Calculated properties

BeCdSn2P4 (space group I-4) by r2SCAN+D3(BJ) (remark: doubtful) => static k value 12.6
SrCa2SSe2 (space group Immm), -2.4% biaxial strain in the (001) plane by r²SCAN => static k value 10.7
SrZn2F6 (space group C2/m), (001)-plane biaxial strain: +1.2% by GGA-PBEsol => static k value 8.3
HfAuAl (space group F-43m) by GGA-PBEsol (remark: doubtful) => static k value 24.6